DFT results

the gas-phase dissociative electron attachment e⁻ + GeMeCl2 → GeMeCl⁻ + Cl by B2GP-PLYP-D3(BJ)//ωB97X-D3(BJ) (remark: not checked against measurements) → thermodynamic threshold energy at 0 K 1.63 eV
second transition structure along the aqueous reaction pathway for F⁻-mediated Si–O scission in SiO2 modeled as a SiF3-OSiH3 cluster, 3 further explicit waters, etchant at 1 mol/L, associative path; at this point: Si-O forms by B3LYP-D4/C-PCM → d(Si–O) for the bond to the leaving group 1.682 Å, magnitude of the unstable-mode frequency 85 cm⁻¹, length of the forming Si–O bond 2.972 Å, angle between the forming bond and the leaving-group bond 75 deg
Mn_Al substitution at the Σ3 (111)[1-10] STGB in CsCl-type RuAl, number of solute atoms per unit GB area = 3.24 nm⁻² by LDA + Landauer transport (remark: the same calculation in r2SCAN missed its lab check on pure metals' clean boundaries; the solute hardly binds there; the solute's site lies off the boundary plane; what a magnetic solute adds depends strongly on the functional; may not be converged) → segregation-induced change in GB specific resistance 0.13 fΩ m², resistance-area product 1.62 fΩ m², 1 − T̄ (T̄ = mean electron transmission probability) 69.1 %, ballistic Landauer conductance per unit area 0.4273 ×10¹⁵ S/m²
fourth transition state in the aqueous cleavage of the Ge-Ge bond of GeF3-GeH3 (a cluster model of germanium) by F⁻, 3 further explicit waters, etchant at 1 mol/L, associative path; at this point: 2 H transfers by ωB97M-V/SMD//B3LYP-D4 → IAO charge on the central Ge atom 1.93 e, q_IAO(leaving Ge) -0.32 e
hexagonal lanthana (P-3m1), Y_{La}, spin state with total moment 0 μB for defect charge 0 and 1 μB for defect charge -1 by HSE06 + one-dimensional multiphonon theory (remark: from an extrapolated curve; such values missed their lab check badly, and real capture can be far faster) → σn (direct multiphonon, 300 K, q = 0) 1.8e-16 cm², σn (direct multiphonon, 150 K, q = 0) 7.4e-18 cm², σn (direct multiphonon, 450 K, q = 0) 6.6e-16 cm², electron capture coefficient Cn at 300 K by direct multiphonon capture, initial charge state 0 2.1e-09 cm³/s, Ea of the electron capture cross section around 300 K, defect initially in charge state 0 0.10 eV
InN (indium nitride) (P63mc), zinc on an indium site at an I1-type (0001) stacking fault, charge state -1 by r2SCAN (remark: not checked against measurements) → dopant segregation energy at the site closest to the fault plane, taken from the side of the polar fault with the lower dopant energy, negative values meaning segregation is favored 0.089 eV, dopant segregation energy at the most favorable site near the fault, taken from the side of the polar fault with the lower dopant energy, negative values meaning segregation is favored 0.000 eV
ZrCp(NMe2)3 adsorbed on α-cristobalite SiO2(101) with 4.9 Si-CH3 per nm², coverage 0.61 × 10¹⁴ cm⁻², molecular state by RPBE-D3//r2SCAN+rVV10 (remark: not checked against measurements) → adsorption energy, defined as E(adsorbate/surface) − E(surface) − E(free adsorbate) -0.63 eV
clean β-Si3N4(0001) surface, C atom (bonded to 2 H, C and S) of intact adsorbed EtSH, surface concentration Γ = 0.67 nm⁻² by r2SCAN ΔSCF on r2SCAN+rVV10 geometries (remark: its lab check passed, but had no case like this; the surface is metastable, as it has a lower form; at best metastable, as a reacted form is lower) → C 1s core-level binding energy (CLBE, from the surface's pre-adsorption vacuum level, aligned to one measured peak) 291.42 eV